compound; space group; case; functional; remark; result
gas-phase reaction Nb((CH3)3CN)(N(CH3)2)3 + Si2H6 → Nb(SiH3NC(CH3)3)(N(CH3)2)3(SiH3); -; -; PW6B95-D3(BJ)//ωB97X-D3(BJ); not checked against measurements; reaction enthalpy at 298 K -15.7 kJ/mol
Al2SiO5 with an amorphous structure; -; reaction Al-O + HCl → Al-Cl + H-O of one molecule with one Al-O bond, at the bond giving the lowest saddle point located; rev-vdW-DF2 on r²SCAN+rVV10 geometries; "barely checked against measurements; a learned potential made the glass; probably about 0.2 eV too low, to judge by coupled cluster on molecules; the search is unsure in glasses with a metal; the molecule may have easier ways to react"; activation barrier (from the molecule's lowest state beside the bond) 0.37 eV
S adsorbed on clean Rh(111), coverage 8.0 nm⁻²; -; reaction S(g) → S(surface), A = 0.75 nm² per surface cell; r²SCAN+rVV10; "this method missed its lab check; r2SCAN+rVV10's magnetism here may be an artefact"; mean reaction energy (from zero up to this coverage) -5.14 eV
CuAu-type InGaAs2; -; H_{i}–Be_{Ga}, alternating In and Ga (001) planes (real alloy largely random), charge state 0; DFT-r2SCAN; -; "Bader charge of As (mean over 2 atoms 2.5 Å from the defect's centre, the lower in value of 2 sorts there) -1.02 e; Bader charge of As (one atom 2.5 Å from the defect's centre, the higher in value of 2 sorts there) -0.26 e; Bader charge of As (one atom 2.7 Å from the defect's centre) -1.03 e; Bader charge of Ga (one atom 3.9 Å from the defect's centre) 0.68 e; Bader charge of In (mean over 2 atoms 4.0 Å from the defect's centre) 0.70 e; Bader charge of Ga (one atom 4.1 Å from the defect's centre) 0.69 e"
Mo-doped MgZnO2 (Pmc2₁), 6.25% Mo_Zn, 1.3×10²¹ cm⁻³; -; ordered alloy, periodic array of neutral dopants, at the undoped r2SCAN lattice, site symmetry 1, no spin-orbit coupling; LAK on r²SCAN geometries; "not checked against measurements; another form is close in energy, and other methods may prefer it; its carriers are neither clearly free nor bound"; "mean energy of the majority-spin Mo d level in the conduction band (above the valence band edge) 4.34 eV; bottom of the majority-spin Mo d level in the conduction band (above the valence band edge) 4.12 eV; top of the majority-spin Mo d level in the conduction band (above the valence band edge) 4.48 eV; filling of the majority-spin Mo d level in the conduction band 0.0 %; share on Mo of the majority-spin Mo d level in the conduction band 63 %"
a-In-Ga-O (cation ratio In:Ga = 1:1); -; "O atom (neighbours In at 2.08 Å (which has 5 O), In at 2.10 Å (6 O), In at 2.13 Å (5 O); 2.38 Å from the defect) at an O vacancy (charge +2; the missing O was bonded to 3 In and 1 Ga; nearest metals In at 2.1 Å, Ga at 2.2 Å, In at 2.3 Å, In at 2.6 Å and Ga at 3.4 Å)"; LAK ΔSCF on r²SCAN geometries; "not checked against measurements; a learned potential made the glass; without the cell's charged background, about 0.2 eV higher per unit of positive charge"; core-level O 1s binding-energy shift (relative to its element's mean in the defect-free film) -0.10 eV
aminated (001) surface of monoclinic HfO2 with 3.8 bridging NH2 and 3.8 bridging OH groups per nm²; -; "surface O atom (bonded to Hf, and to Mo of the adsorbate; 0.7 Å above the adsorbate-free surface's top heavy atom) beside reacted MoF6 (split into F5Mo (on O) and F (on Hf)), coverage = 0.95/nm2"; r²SCAN+rVV10; "the surface is metastable, as it has a lower form; other products may be lower"; "bond length O-Hf 2.20 Å; bond length O-Mo (to the adsorbate) 1.74 Å"
iridium monosilicide; Pnma; titanium impurity atoms dissolved, element-rich limits at μ_i = μ_i(pure element) or where a vacancy formation energy reaches zero, other compounds neglected; RPBE on r²SCAN geometries; "the same calculation in r2SCAN missed its lab check; this route is in doubt"; "equilibrium activation energy of diffusion by Ir vacancies, from its most stable site (Ir-rich) 5.26 eV; equilibrium activation energy of diffusion by Ir vacancies, from its most stable site (Si-rich) 3.06 eV"
gaseous ZnMe; -; name: methylzinc; G0W0@ωB97X-D3(BJ)//ωB97X-D3(BJ); not checked against measurements; "binding energy of occupied level 1 (counted from the highest, with levels of like energy grouped) 7.3 eV; binding energy of occupied level 2 (counted from the highest, with levels of like energy grouped) 10.2 eV; binding energy of occupied level 3 (counted from the highest, with levels of like energy grouped) 11.2 eV; binding energy of occupied level 4 (counted from the highest, with levels of like energy grouped) 13.8 eV; binding energy of occupied level 5 (counted from the highest, with levels of like energy grouped) 16.7 eV; binding energy of occupied level 6 (counted from the highest, with levels of like energy grouped) 16.8 eV"
regular C-C bond plus N near the SiO2-on-4H-SiC interface, polar faces, model 4; -; 1.1 Å inside 4H-SiC from interface 1, SiO2/4H-SiC on the (0001) Si face; DFT-r2SCAN; "one site in one model; the passivant doesn't stay bonded at the defect; the defect moves or rebonds away from this site; includes a wider rearrangement of the stack; not checked against measurements"; "passivation reaction energy (negative if exothermic) exchanging atoms with N2 molecules (Fermi level at mid-gap of 4H-SiC) 1.04 eV; passivation reaction energy (negative if exothermic) from NH3, releasing 3/2 H2 (Fermi level at mid-gap of 4H-SiC) 2.03 eV"
splitting of surface-bound HI into hydrogen and iodine adatoms on the (111) face of iridium already carrying 2.9 PF3 per square nanometer; -; lateral cell area: 1.03 nm²; harmonic transition-state theory on rev-vdW-DF2; "this method missed its lab check on clean surfaces' barriers; any barrier to entering the layer is left out; the saddle is mainly another motion than the bond's breaking"; log10 of the reaction probability per collision from the gas (300 °C, if the layer doesn't block it) 0.0
4H-carborundum; P63mc; complex formed by vanadium replacing Si and Sc replacing Si, both defects at cubic (k) sites of the Si sublattice, net magnetic moment 0 μB at q = 0 and 1 μB at q = -1, not the lowest-energy form but a metastable one at q = 0; DFT-HSE06; -; "transition level above valence band (0/-1) 1.58 eV; transition level below conduction band (0/-1) 1.56 eV"
amorphous SiO2 with 4.1 OH per nm²; -; "etch step (*O)SiF3 + HCl(g) + H2O(g) → *OH + H2O(g) + SiClF3(g) (HCl breaking the last Si-O back bond, with H2O as the proton's relay; once the site has reacted with 2 HF), at a site where one Si atom starts bonded to F at 1.56, F at 1.57, F at 1.57, O at 1.60 Å, 1.45 nm² cell"; transition-state theory on ωB97M-V//r²SCAN+rVV10; "r2SCAN+rVV10 missed its lab check on barriers; one patch of a glass that a learned potential made; one site of one small amorphous model; the products lie above the transition state; the surface is metastable, as it has a lower form"; "log10 of the rate constant of crossing the barrier in s⁻¹ (from the adsorbed state, 25 °C) -4.9; log10 of the rate constant of crossing the barrier in s⁻¹ (from the adsorbed state, 250 °C) 2.3; log10 of the rate constant of crossing the barrier in s⁻¹ (from the adsorbed state, 600 °C) 6.1"
bare (10-10) face of GaN; -; Ga atom (bonded to 3 C, and to N of the surface) of intact adsorbed GaMe3, coverage = 1.01/nm2; PBEsol ΔSCF on r²SCAN+rVV10 geometries; "not checked against measurements; at best metastable, as a reacted form is lower"; core-level Ga 2p3/2 binding-energy shift (relative to Ga bonded to 3 C in gaseous GaMe3) -2.26 eV
Cl on O's site in amorphous In-Ga-Zn oxide (In:Ga:Zn = 2:1:2); -; at an O site originally bonded to Zn at 1.88 Å, Ga at 2.07 Å, In at 2.16 Å, In at 2.34 Å; HISS; "a learned potential made the glass; not checked against measurements; one site in one model; includes a lasting rearrangement of the glass"; Fermi level, counted upwards from the conduction band minimum, at which the ion takes two electrons and parts into a neutral O vacancy and a distant ion (charge +1) 0.52 eV
aqueous HF2⁻ cleaving the Si-O bond of Si(C(CH3)3)(OH)2-OSiH3 (low-k film or silane monolayer, cluster model); -; plus 3 explicit H2O, etchant conc. 1 M, proceeding associatively; ωB97M-V/SMD//B3LYP-D4; this method missed its lab check; "gas-phase electronic part of the Gibbs energy barrier at 25 °C -88.5 kJ/mol; continuum solvation part of the Gibbs energy barrier at 25 °C 84.3 kJ/mol; zero-point part of the Gibbs energy barrier at 25 °C 16.8 kJ/mol; thermal enthalpy part of the Gibbs energy barrier at 25 °C -3.4 kJ/mol; entropic (-TΔS) part of the Gibbs energy barrier at 25 °C 61.6 kJ/mol"